Simulation summary

When Cs2Li2RhO4 (Immm) is calculated with SevenNet-l3i5 (machine-learned potential), the formation energy from the elements is -1.27 eV atom⁻¹.
We ran DFT-r2SCAN on ScInAl2N4 (C2/m, no. 12) and found that its Debye temperature (elastic) is 796.7 K.
When Cs2SrZn2S4 (C2/m, no. 12) is calculated with GW (G₀W₀@PBE), the theoretical band gap is 3.84 eV.
When CaTiN2 (I41/amd) is calculated with DFT-PBEsol, the reflectivity at 589 nm is 40.61 %, the index of refraction n for 589 nm light is 3.953, the absorption index k at 589 nm is 1.446, the index of refraction n for 193 nm light is 1.595 and the absorption index k at 193 nm is 1.483.
We ran vdW-DF-cx on Hf4AgIn3 (I4/mmm, no. 139) (+3% equibiaxial strain in (100)) and found that its near-Fermi-level density of states (DOS, window half-width ≈ 0.2 eV) is 0.799 states/eV per atom.
When Hf2Pt2Se5Te3 (Pm, no. 6) is calculated with optB88-vdW, the near-Fermi-level density of states (DOS, window half-width ≈ 0.4 eV) is 0.263 states/eV per atom.
We ran SCAN on Si2SO3 (C2) (C2 order with 38% unlike pairs) (remark: doubtful: it includes the strain energy of another functional's geometry) and found that its energy difference ΔE with respect to the C2 arrangement having 54% dissimilar-atom pairs is -23.76 meV atom⁻¹.
When ScInPo2 (P-3m1, no. 164) is calculated with SG4, the Debye temperature (elastic) is 156.5 K.
We ran DFT-HSE06 on Y6Ag4AlGa (C2/m, no. 12) (+2.4% equibiaxial strain in (010)) and found that its atomic volume is 24.7 Å3/atom.
We ran rVV10 on TiAlBr6 (R-3, no. 148) and found that its net spin moment is 0.12 μB/atom.
We ran PET-OMat-S (machine-learned potential) on Zr4WMn5 (P4/mmm, no. 123) and found that its bulk modulus B_0 is 150 GPa.
When MnIr5Al4 (P4/mmm) is calculated with DFT-PBEsol (remark: doubtful), the magnetocrystalline anisotropy per atom (positive favours an easy axis over an easy plane) is -0.103 meV atom⁻¹ and the MAE per unit volume (positive for easy-axis anisotropy) is -1.230 MJ/m³.